[PBEsol] (Al, Mo)-codoped t-HfO2 (P42/nmc) with dopants on 12.5% and 6.25% of cation sites, respectively, stress-free, one quasi-random Hf26Al4Mo2O64 cell (remark: not checked against measurements; the tetragonal cell is distorted, and is tetragonal only on average): shortest edge length of the pseudo-cubic unit cell = 5.006 angstrom, length of the middle pseudocubic axis = 5.028 angstrom, longest edge of the pseudocubic cell = 5.191 angstrom
[PBEsol] polar orthorhombic (Pca21) ZrO2 with Ga on 6.25% of the cation sites and compensating vacancies on 1.56% of the O sites, clamped to the polar phase's (001) plane at -3% biaxial strain, in its own lowest orientation, one quasi-random Zr30Ga2O63 cell (remark: not checked against measurements): shortest edge length of the pseudo-cubic unit cell = 4.890 angstrom, length of the middle pseudocubic axis = 5.090 angstrom, longest edge of the pseudocubic cell = 5.308 angstrom
[PBEsol] (Ca, Mo)-codoped t-ZrO2 (P42/nmc) with dopants on 6.25% and 6.25% of cation sites, respectively, stress-free, one quasi-random Zr28Ca2Mo2O64 cell (remark: not checked against measurements): shortest edge length of the pseudo-cubic unit cell = 5.084 angstrom, length of the middle pseudocubic axis = 5.117 angstrom, longest edge of the pseudocubic cell = 5.178 angstrom
[LDA] m-phase Hf0.5Zr0.5O2 (P21/c) containing germanium at 3.12% and cerium at 3.12% of all cations, stress-free, one quasi-random Hf15Zr15GeCeO64 cell (remark: not checked against measurements): shortest edge length of the pseudo-cubic unit cell = 5.075 angstrom, length of the middle pseudocubic axis = 5.146 angstrom, longest edge of the pseudocubic cell = 5.259 angstrom